Simulation summary

crystal; space group; case; functional; remark; result
LaPd2Au; #123; -; DFT-PBEsol; -; "near-Fermi-level density of states (DOS, window half-width ≈ 0.2 eV) 0.236 states/eV per atom; mean magnitude of the group velocity on the Fermi surface 5.572 10⁵ m/s; Hill shear modulus 33.87 GPa; E_VRH 93.23 GPa; C11 174.5 GPa; C12 114.3 GPa"
Y2Rh3Zn; R-3m; -; r²SCAN+SOC; -; near-Fermi-level density of states (DOS, window half-width ≈ 0.2 eV) 0.562 states/eV per atom
ZrNbIn; I4mm; -; HSE03; -; "near-Fermi-level density of states (DOS, window half-width ≈ 0.2 eV) 0.880 states/eV per atom; mean magnitude of the group velocity on the Fermi surface 2.650 10⁵ m/s"
Ti3AlC; Pm-3m; +2.25% uniaxial strain along [110]; SCAN; -; "near-Fermi-level density of states (DOS, window half-width ≈ 0.2 eV) 0.597 states/eV per atom; E_strain 5.623 meV atom⁻¹; uniaxial stress σ (positive in tension) 4.980 GPa"
Sc3AuGa3Si2; #189; -; DFT-r2SCAN; -; near-Fermi-level density of states (DOS, window half-width ≈ 0.2 eV) 0.515 states/eV per atom
LaLiBi2; #129; -; DFT-r2SCAN; doubtful; near-Fermi-level density of states (DOS, window half-width ≈ 0.2 eV) 0.247 states/eV per atom
CrB-type NbB; #63; +4.5% biaxial strain parallel to (010), zero out-of-plane strain; DFT-r2SCAN; -; "near-Fermi-level density of states (DOS, window half-width ≈ 0.2 eV) 0.231 states/eV per atom; mean magnitude of the group velocity on the Fermi surface 5.494 10⁵ m/s; E_strain 89.13 meV atom⁻¹; ⟨σ∥⟩ (tension positive) 25.10 GPa"
TiAu2; #139; +2.4% uniaxial strain parallel to [100]; PBEsol+SOC; -; "near-Fermi-level density of states (DOS, window half-width ≈ 0.2 eV) 0.610 states/eV per atom; max. atomic spin moment ms 0.253 Bohr magnetons; maximum absolute site-resolved orbital moment m_orb 0.048 Bohr magnetons"